We ran DFT (r2SCAN) on the 237Np Mössbauer parameters of NpFeRh2 (P4/mmm) and found that its isomer shift against NpAl2 (Np) is -36 mm/s.
When Ca2TiRh5Si2 (P4/mbm) is calculated with DFT (r2SCAN), the states at the Fermi level is 0.30 per eV per atom.
We ran DFT (r2SCAN) on Ni3CuBe2 (P4/mmm) and found that its volume is 9.4 Å³ per atom.
When Ba2ZnSn2 (C2/m) is calculated with DFT (r2SCAN), the shear modulus is 23.1 GPa, the Young's modulus is 56.6 GPa, the Poisson ratio is 0.22, the density is 5.76 g/cm³, the hydrostatic bulk modulus is 34.2 GPa and the universal anisotropy index is 0.26.
When Na2Mn3PuS6 (C2/m) is calculated with DFT (r2SCAN), the sizes of spin moments (with spin-orbit coupling, Mn) is 4.30 μB and the sizes of spin moments (with spin-orbit coupling, Pu) is 4.08 μB.
We ran r²SCAN+rVV10 on C11H6Li2N6O (Ima2) and found that its field gradient Vzz (O) is -17.3 ×10²¹ V/m², its field gradient's asymmetry (O) is 0.10, its quadrupole coupling size (O) is 10.7 MHz and its highest NQR line (O) is 3.21 MHz.
When Pd2Te3 (R-3m) is calculated with r²SCAN+rVV10, the bulk modulus is 66 GPa.
When LaFeCoC2 (I-4m2) is calculated with DFT (r2SCAN), the net moment is 0.00 μB per atom.
We ran DFT (r2SCAN) on SrMg2InSn (I4mm) and found that its interband ε2 (3 eV) is 16 and its interband ε2 (5 eV) is 4.2.
When Ba2Mg4AgIn3 (P-4m2) is calculated with DFT (r2SCAN), the volume is 29.3 Å³ per atom.
We ran DFT (r2SCAN) on V4Cr3Rh (P4/mmm) and found that its Curie temperature is 1300 K, its mean field temperature is 1910 K, its Curie Weiss temperature is -4440 K and its magnon bandwidth is 800 meV.
We ran r²SCAN+rVV10 on C12H16AuNS (P-1) and found that its bulk over shear modulus is 2.10, its longitudinal sound speed is 2.86 km/s, its transverse sound speed is 1.54 km/s, its mean sound speed is 1.72 km/s, its Debye temperature is 241 K and its minimum lattice thermal conductivity is 0.73 W/(m K).
When Zr6BI12 (R-3) is calculated with r²SCAN+rVV10, the mean Bader basin volume (Zr) is 15.6 Å³, the mean Bader basin volume (B) is 17.5 Å³ and the mean Bader basin volume (I) is 42.3 Å³.
We ran DFT (r2SCAN) on LaPt3In3 (P6_3/m) and found that its reflectance (450 nm) is 44 %, its reflectance (550 nm) is 53 %, its reflectance (633 nm) is 55 % and its reflectance (650 nm) is 57 %.
We ran DFT (r2SCAN) on Mg5Pd6Sb (Cmmm) and found that its energy of formation is -0.68 eV per atom.
When BaMg2Se3 (Immm) is calculated with hybrid DFT (HSE06), the calculated band gap is 2.43 eV.